NaTiNBr [R3m], under biaxial strain of +1.5% in the (0001) plane by optB86b-vdW => average v_F 1.531 10⁵ m/s, max. atomic spin moment m_s 0.820 μB, E_strained − E_unstrained 4.607 meV per atom, avg. in-plane stress (+ = tension) 3.106 GPa
AlVGe₂ [R3m], under an applied pressure of 10 GPa by PBEsol => average v_F 2.430 10⁵ m/s